Crystal & Case & Theory & Remark & Result \\
\hline
electron-attachment-induced OH loss from gas-phase AsO(OH) giving AsO⁻ & - & ωB97M-V//ωB97X-D3(BJ) & not checked against measurements & thermochemical threshold at 0 K 2.66 eV \\
reaction Ir(hfac)(CO)2* → Ir(CF3C(O)CC(CF3)O)(CO)2* + H* on Ir(111) & hfac: hexafluoroacetylacetonate & r2SCAN+rVV10//rev-vdW-DF2 & the same calculation in rev-vdW-DF2 missed its lab check & activation barrier relative to the adsorbed reactant 1.05 eV; transition-state energy relative to the gas-phase reactant -2.57 eV \\
amorphous Si₃N₄ surface with 4.3 NH₂ nm⁻² and 4.3 NH nm⁻² & reaction N-H* + HfCl4 → N-HfCl3* + HCl at a full inhibitor layer of CF3COOH (bound by CF3COOH + NH2* → C2O2F3* + NH3; 3.4 per nm²), in-plane cell area 1.16 nm², pressure of the gas 10 Pa & transition-state theory on optB88-vdW//r2SCAN+rVV10 & not checked against measurements; from a constrained structure, not a true saddle; its edge-sharing tetrahedra may be unusually reactive; one patch of a glass that a learned potential made; the slab has a lower form; with estimated vibrations & log10(r_net / s⁻¹) per site at 150 °C, competing reactions neglected -5.5; log10(r_net / s⁻¹) per site at 250 °C, competing reactions neglected -4.8; log10(r_net / s⁻¹) per site at 350 °C, competing reactions neglected -4.3 \\
F-43m phase of SiGe with Al-for-Si substitution at 6.25% of the Si positions (doping level 1.5×10²¹ cm⁻³) & ordered alloy, neutral dopants in a periodic supercell, undoped r2SCAN lattice parameters, without SOC & LAK on r2SCAN geometries & not checked against measurements & impurity scattering potential for holes (rms matrix element times cell volume) at q = 0.80 Å⁻¹ and 0.36 eV from the valence band edge 92 eV Å³ \\